First-principles data

Q: What does r²SCAN+rVV10 give for one Fe atom on free-standing monolayer 1T-PtS2 with one S vacancy in the upper face (remark: not checked against measurements; assumes that the spin changes freely)?
A: The permeation barrier through the sheet from the upper side, relative to the adsorption site where the atom lands is 1.79 eV and the crossing barrier from the lower face to the upper face, with the landed adatom as initial state is 1.16 eV.

Task: estimate the HSE06-D3//r²SCAN+rVV10 result for SiCl4 at the OH-terminated 4H-SiC(0001) surface, one OH per topmost Si (coverage 1.02 per nm², intact) (remark: not checked against measurements; an idealized termination).
Answer: adsorption energy E_ads (negative = exothermic) -0.44 eV

Task: estimate the optB88-vdW//rev-vdW-DF2 result for the reaction cyclo[CCCHCHCHCH]* → CHCHCHCCCH* on Si-terminated hexagonal MoSi2(10-11) (remark: the same calculation in rev-vdW-DF2 missed its lab check).
Answer: E_a from the adsorbed reactant 1.92 eV

Q: What does rev-vdW-DF2//r²SCAN+rVV10 give for the ligand transfer F* + SiCl(CH3)3 → Cl* + SiF(CH3)3, which hands Cl to the added Al atom (originally bonded to 5 F) on α-AlF3 (01-12) surface with one additional AlF3 unit on it (1.92 nm² cell) (remark: r2SCAN+rVV10 missed its lab check on barriers; the barrier may be largely the molecule's release from another site)?
A: The intrinsic activation energy (relative to the adsorbed reactant) is 1.71 eV, the E_TS relative to the separated reactants is 0.75 eV, the reverse reaction barrier with the products still adsorbed is 1.28 eV and the largest cumulative energy rise from any state to a later one on the reaction and desorption pathway is 1.71 eV.

Task: estimate the r²SCAN+rVV10//rev-vdW-DF2 result for Ti(HCl)CpNCl adsorbed on N/Ti-terminated TiN(100) (remark: the same calculation in rev-vdW-DF2 missed its lab check; some starts fell apart, so it may be short-lived).
Answer: energy of formation from Ti(s), CH4(g), HCl(g), NH3(g) and H2(g) 2.86 eV

Q: What does r²SCAN+rVV10 give for Au_3 on low-temperature (α) cristobalite SiO2(101), 4.9 F·nm⁻² (lowest form found, unreacted with the surface) (remark: this method missed its lab check)?
A: The cluster binding energy per atom vs. separated adatoms on the surface (positive = bound) is 1.25 eV, the E_detach (one atom to an isolated adatom) is 1.29 eV, the energy per atom relative to the bulk metal is 2.21 eV and the E_bind per atom, free-atom reference (positive = stable) is 1.60 eV.

Q: What does r²SCAN+rVV10//rev-vdW-DF2 give for NH2NH adsorbed on Mo(110) precovered with 1.1 PhEt per nm² (1.75 nm² cell, PhEt: ethylbenzene) (remark: the same calculation in rev-vdW-DF2 missed its lab check on clean surfaces; the clean surface's cell may differ in width)?
A: The change in adsorption energy relative to the clean surface (positive = weaker binding) is 0.14 eV.

Task: estimate the DFT (r2SCAN) result for arsenic-doped 4H-SiC (P6_3mc) with [As_Si] = 3.8×10²⁰ cm⁻³ (0.781% of that sublattice) (periodic array of neutral dopants, site beside 4 C (quasi-cubic), at the undoped r2SCAN lattice, site symmetry 3m, no spin-orbit coupling) (remark: the same calculation in HSE06 missed its lab check; another form is close in energy, and other methods may prefer it).
Answer: electron optical effective mass 0.434 m_e and bare plasma frequency ω_p 1.10 eV